{"compound": "Fe4Co3Ni", "space_group": "P4/mmm", "method": "r2SCAN+rVV10", "calculated energy gap [eV]": 0.00}
{"compound": "rhombohedral ordered Al₀.₅In₀.₅GaS₃", "space_group": "R3", "system": "+2.4% biaxial strain in the (0001) plane, other dimensions held", "method": "GGA-PBEsol", "calculated energy gap [eV]": 0.58}
{"compound": "tetragonal Yb₂SO", "space_group": "P4/mmm", "method": "MACE-MPA-0+D3(BJ) (machine-learned potential)", "min. optical phonon freq. at Γ (imag. as negative) [cm^-1]": -67.87}
{"compound": "epsilon-LiV₂O₅", "method": "DFT-LDA", "remark": "doubtful: it includes the strain energy of another functional's geometry", "ΔHf [eV atom⁻¹]": -2.77}